crystal; space group; functional; remark; enthalpy of formation [eV atom⁻¹]
Ga8P4As3Sb; P3m1; DFT-r2SCAN; -; -0.41
CuGa2AsSeS; C2221; PET-MAD-S 1.6 (machine-learned potential); -; -0.56
BaSrRu4P4; Cmmm; r²SCAN+SOC; -; -1.05
CoAsS4; C2/m; DFT (LDA); doubtful: it includes the strain energy of another functional's geometry; -0.39
LaSbO3; R3m; AM05; doubtful: it includes the strain energy of another functional's geometry; -2.28
CuInGe2O6; R3; SCAN+rVV10; doubtful: it includes the strain energy of another functional's geometry; -1.53
HfTaCS; P-6m2; PBEsol+SOC; doubtful: it includes the strain energy of another functional's geometry; -1.13
AgRbSe; P4/nmm, tetragonal; AM05; -; -0.70
ZnInNO; Pmc21; DFT-PBEsol; -; -0.72
AlAu4Sc; F-43m, cubic; DFT-r2SCAN; -; -0.24
Mo4Sr2SiGe3C2; I4mm, tetragonal; DFT-r2SCAN; -; -0.31
Sc4O4IBr3; Cm, monoclinic; HSE06+D3(BJ); -; -3.06
TiAlC2; P-6m2; DFT-PBEsol; -; 0.01
GaTlSrP2; C2/m, monoclinic; DFT-PBEsol; doubtful: it relaxed to a cell whose proportions differ from the given one's by over 8%; -0.53
VNbHf4C6; C2/m, monoclinic; DFT-PBEsol; -; -0.82
CdCaSi; P6_3/mmc, hexagonal; DFT (LDA); -; -0.36